Computed values

compound	symmetry	case	functional	result
rhombohedral AgNbS₂	#160	carriers: both	HSE06	HSE06 electron effective mass along the lightest direction 0.23 m₀; largest principal electron effective mass (HSE06) 0.45 m₀; assured electron DOS mass mde calculated with the HSE06 hybrid functional 0.89 m₀; electron complexity factor (HSE06) 4.3; assured n-type complexity factor calculated with the HSE06 hybrid functional 4.3; smallest HSE06 direct gap between the first and second conduction bands near the band edge 2.03 eV
tetragonal CuBS₂	#122	-	r2SCAN+rVV10	mass density 4.13 g cm⁻³; signed distance to the hull of all other phases (positive above) -23 meV per atom; cohesive energy per atom 4.60 eV/atom